Calculated properties

H₃PO₄-induced splitting of Zr(OH)F₂-OZr(OH)₃ (ZrO₂ model cluster) at its Zr–O bond under aqueous conditions, 3 additional explicit water molecules, 1 M etchant, pathway in which the metal first binds the incoming group; ωB97M-V/C-PCM//B3LYP-D4 (remark: this method missed its lab check; includes the metal's uptake of water; the metal may hold too few waters; forms with a further bridge, which can be much lower, were left out); IM3 free energy (ΔG) measured from the separate reactants at 25 °C with a new group other than water attached to the metal before bond cleavage: -185.9 kJ/mol; ΔG(TS4) vs. separated reactants (Zr–O cleavage, 25 °C): -142.9 kJ/mol; relative Gibbs energy of the post-reaction complex (25 °C, separated reactants as zero): -149.5 kJ/mol
Rh substituting for one Nb atom at a depth of 2.2 Å in Nb(110); BEEF-vdW on rescaled rev-vdW-DF2 geometries (remark: the same calculation in rev-vdW-DF2 missed its lab check on pure metals); energy to replace one niobium atom with rhodium using the elemental solids as reservoirs: -0.82 eV; energy of segregation from the corresponding site 4.6 Å deep to this site (negative if favorable): 0.48 eV
Al(CH₃O)₂F + CH₃OH → Al(CH₃O)₃ + HF (gas-phase protonolysis); CCSD(T)//ωB97X-D3(BJ); ΔH_r(T = 298 K): 47.5 kJ/mol
an As vacancy near the interface of Al2O3 on Ga-terminated GaAs(001), 1.7 Å into the GaAs from interface 1, the upper cation-terminated (001) face of GaAs against Al2O3; HISS (remark: one site in one model; includes a wider rearrangement of the stack; the same calculation in HSE06 missed its lab check); trap energy E_T − E_V for the +3/+1 transition, with respect to the GaAs valence band: 0.16 eV; trap energy E_T − E_V for the +1/-1 transition, with respect to the GaAs valence band: 1.19 eV
the reaction SiH2I2* → SiH2I* + I* on Si-terminated PtSi(011) (axes b < a < c) precovered with 3.8 CH3 per nm², 1.58 nm² cell; optB88-vdW//rev-vdW-DF2 (remark: not checked against measurements); reaction energy E_rxn, non-interacting separate adsorbates: -1.52 eV
InP (indium(III) phosphide) (No. 216), In vacancy sitting at the In core of the perfect 60° dislocation, Burgers vector 1/2⟨110⟩, line along ⟨110⟩, glide plane (111), core structure: glide set, with a 5/7 ring and a single period, one defect per 16.7 Å of line; DFT-r2SCAN (remark: not checked against measurements; includes the potential of a charged line, which depends on the cell; a neighbour fills the vacancy at the core or in the bulk); +1/-1 charge-state transition energy at the dislocation core, referenced to the bulk valence band edge: 0.33 eV
GaP (gallium(III) phosphide), complex of an O-on-P substitution and a Mg-on-Ga substitution, charge -2, Cs symmetry, local vibrational mode: the 3rd highest of 4, mostly of atoms other than the defect's O and Mg, in a phonon gap; DFT-r2SCAN (remark: its lab check passed, but had no case like this; less sure, as it changed much with one k-point); harmonic vibrational frequency: 317 1/cm; harmonic frequency with ²⁶Mg replacing ²⁴Mg at the defect's Mg site: 316 1/cm
monoclinic zirconium oxide (No. 14), Co-on-Zr substitution, charge +1, spin 2, about C1 symmetry, nucleus: Co with 6 O at 1.73 to 2.19 Å, part of the defect and with the most spin; DFT-HSE06 (remark: transition-metal guests' couplings missed their lab check; a lower, rearranged state exists; the ground state is unsure; the orbital term is left out, and may be large); ⁵⁹Co principal A value of smallest magnitude: -7.26 MHz; ⁵⁹Co principal hyperfine coupling constant (second largest in magnitude): -68.4 MHz; cobalt-59 hyperfine interaction tensor eigenvalue of greatest magnitude: -128 MHz; core contribution to the ⁵⁹Co Fermi-contact hyperfine constant: -169 MHz
Cl on O's site in amorphous Ga-Zn oxide (Ga:Zn = 5:1), at an O site originally bonded to Ga at 1.86 Å, Ga at 1.86 Å, Ga at 1.95 Å; DFT-r2SCAN (remark: a learned potential made the glass; not checked against measurements; one site in one model; one of its charges may have a lower form; the ion has left its site, so it's more like an interstitial near a neutral vacancy; includes a lasting rearrangement of the glass); E_c − ε(+/-): -0.12 eV
HF-induced splitting of Ge(SiH₃)(OH)₂-SiH₃ (SiGe model cluster) at its Ge–Si bond under aqueous conditions, no added explicit waters, c(etchant) = 1 mol dm⁻³, adduct-free direct pathway; ωB97M-V/C-PCM//B3LYP-D4 (remark: this method missed its lab check); free energy of the pre-reaction complex with respect to the isolated reactants at 25 °C: -2.4 kJ/mol; ΔG_TS vs. isolated reactants (Ge–F formation + Ge–Si scission + H transfer, T = 25 °C): 176.6 kJ/mol; relative Gibbs energy of the post-reaction complex (25 °C, separated reactants as zero): -46.2 kJ/mol
perovskite PbTiO3, (111) film at -2% biaxial strain, space group Cm, pseudocubic axes a ≤ b ≤ c, single domain at 0 K and fixed strain; DFT (LDA) (remark: the same calculation in r2SCAN+rVV10 missed its lab check; functionals give different space groups; the cell is polar, so this may be a frozen ferroelectric's response; one mode may be slightly unstable); effective out-of-plane k value over ±1 MV/cm: 50.6; change in out-of-plane polarization from 0 to 1 MV/cm, for the stiffer sign of the field: 4.00 μC cm⁻²; out-of-plane energy storage density at 1 MV/cm (stiffer polarity): 1.93 J/cm³
the reaction Ni(CH2CHCH2)2* → Ni(CH2CHCH2)(CH2CCH2)* + H* on Ni-terminated δ-Ni2Si(100) (axes b < a < c) precovered with 13.4 Si per nm², 1.05 nm² cell; rev-vdW-DF2 (remark: this method missed its lab check on clean surfaces' barriers; the barrier may be far too high, as the path may not begin at the reactant's lowest pose; the surface itself rearranges; DFT didn't follow the whole path); transition-state energy relative to the gas-phase reactant: -1.31 eV
adsorbate-free Ta (110) facet, surface Ta atom (bonded to 10 Ta, and to 2 Cl of the adsorbate; 0.1 Å above the adsorbate-free surface's top heavy atom) beside the adsorbed product of the step HfCl4 → HfCl3* + Cl*, adsorbed at an areal density of 0.81/nm²; r²SCAN on r²SCAN+rVV10 geometries (remark: the product may have lower forms); ground-state Bader charge of Ta: 0.18 e; Bader charge on Ta in the core-hole state, including the charge of the hole: -0.49 e
the reaction Ni(CH2CHCH2)(Cp)* → Ni(CH2CHCH2)* + (Cp)* on Ni/Si-terminated NiSi(111) precovered with 2.6 H per nm², 1.16 nm² cell; harmonic transition-state theory on rev-vdW-DF2 (remark: this method missed its lab check on clean surfaces' barriers; the layer rearranges into a higher form than its reference, and a lower one may exist; the barrier may be too high, as the path starts above the reactants' lowest state; DFT didn't follow the whole path; may be too fast, as any rise to the separated fragments isn't counted); log10 of the forward rate constant in s⁻¹ at 200 °C: 7.2; log10 of the forward rate constant in s⁻¹ at 300 °C: 8.2; log10 of the forward rate constant in s⁻¹ at 400 °C: 9.0
Pd on Ru's site in amorphous Ru50Zr50, mean over sites; RPBE on r²SCAN geometries (remark: not checked against measurements; a learned potential made the glass); substitutional formation energy referenced to bulk Pd and bulk Ru: -0.59 eV
one Ru adatom on 0.25 ML I/Cu(111); transition-state theory on RPBE with r²SCAN+rVV10's prefactor (remark: not checked against measurements; the adatom is metastable, as it's lower once it enters or rearranges the surface; functionals disagree on its spin; the added element's arrangement is assumed); surface-diffusion hop rate per path, lowest-barrier direction, 25 °C: 6e+10 s⁻¹
cubic boron monoarsenide (No. 216), Ni-on-B substitution, net spin moment: 3 μB for charge 0, 2 μB for charge -1; DFT-r2SCAN (remark: such values missed their lab check); full width at half maximum of the emission band at 0 K for hole capture at charge -1: 0.13 eV
HfO₂/Ge(001), Ge dangling bond (backed by two Ge and one O) with P in place of the Ge (charge 0; 0.3 Å into the Ge from the interface; nearest its centre are P at 0.0 Å, O at 1.7 Å and Ge at 2.4 Å) in a stack; PBEsol on HSE06 geometries (remark: atoms' shifts narrowly missed their lab check; one small model of the interface; includes a wider rearrangement of the stack); change in Ge 2p binding energy on introducing the defect (initial-state model, 2-atom average at 4.2 Å from the defect centre): -0.02 eV; defect-induced initial-state O 1s CLS of a single atom at 4.2 Å from the centre of the defect: 0.03 eV
near-interface H_i at the GaN(11̄00)/SiO₂ interface, 0.1 Å into the amorphous SiO2 from interface 1, bonded to 1 N at charge +1, bonded to 1 N at charge -1, Fermi level at the VBM of GaN, against H2 molecules; HISS (remark: one site in one model; the H stays a proton, with its electrons on the stack's own atoms; not checked against measurements); E_form(q = 0): 0.98 eV; E_form(q = -1): 4.47 eV
gaseous CaI, name: calcium monoiodide; binary-encounter-Bethe (BEB) theory on Hartree-Fock orbitals with an ωB97M-V threshold (remark: this method missed its lab check); maximum total ionisation cross section by electron impact: 11.2 Å²
the aqueous cleavage of the Si-O bond of Si(OH)2-O in the ring Si(OH)2O(Si(OH)2O)3 (a cluster model of SiO2) by water (helped by H3PO4), 3 further explicit waters, etchant at 1 mol/L, associative path; ωB97M-V/SMD//B3LYP-D4 (remark: this method missed its lab check); relative Gibbs energy of the post-reaction complex (25 °C, separated reactants as zero): 15.7 kJ/mol
monoclinic hafnium dioxide, complex of a W-on-Hf substitution and a Sn-on-Hf substitution, charge -1, spin 1/2, about C1 symmetry, nucleus: O with 3 Hf at 2.09 to 2.20 Å and 1 Sn at 2.39 Å, 4.11 Å from the atom with the most spin; DFT-HSE06 (remark: this charge is never the stable one; may be spin-contaminated); smallest-magnitude principal value of the ¹⁷O hyperfine tensor: 50.6 MHz; ¹⁷O principal hyperfine coupling constant (middle by magnitude): 50.9 MHz; ¹⁷O A-tensor eigenvalue of largest magnitude: 67.2 MHz; core spin-polarisation contribution to A_iso(¹⁷O): -3.50 MHz
one Ca atom on free-standing monolayer 1H-WSe2 with a vacancy of one W and all its six Se neighbours; HSE06+rVV10 on r²SCAN+rVV10 geometries (remark: not checked against measurements; the empty opening is metastable; leaving the opening costs more); through-plane migration barrier across the sheet from the landing site: 0.08 eV
amorphous indium gallium zinc oxide with an atomic ratio of In:Ga:Zn = 1:3:2, Ga atom (bonded to 4 O; 2.50 Å from the defect) at interstitial H (charge -1; as H on metal; nearest metals Ga at 1.8 Å, In at 2.1 Å, Ga at 2.5 Å, Zn at 2.6 Å and Ga at 2.6 Å); LAK on r²SCAN geometries (remark: such values missed their lab check; a learned potential made the glass; usually not the lowest form at this charge; the sign means little, as η is near 1); ⁷¹Ga NMR quadrupolar coupling parameter C_Q: -14.4 MHz